DFT results

r2SCAN+rVV10 predicts that ZnCl2 adsorbed on bare β-Ga2O3(010) (coverage 0.73 per nm², intact) (remark: the surface is metastable, as it has a lower form; at best metastable, as a reacted form is lower in r2SCAN+rVV10) has a shortest adsorbate–surface Cl–Ga distance of 2.43 Å, a shortest adsorbate–surface Zn–O distance of 1.97 Å and a largest Zn-Cl bond length change, adsorbed minus free molecule of 0.164 Å.
r2SCAN+rVV10 gives SiCl₄ adsorbed on the clean GaN(101̄0) surface (non-dissociative adsorption, θ = 1.01 nm⁻²) (remark: at best metastable, as a reacted form is lower in r2SCAN+rVV10) a shortest adsorbate–surface Cl–Ga distance of 2.67 Å and a largest Si-Cl bond length change, adsorbed minus free molecule of 0.053 Å.